Formula, Space group, Functional, Remark, ω_max(Γ) [cm^-1]
orthorhombic Mg14ZnVO16, #47, r²SCAN+U, without LO-TO splitting, 635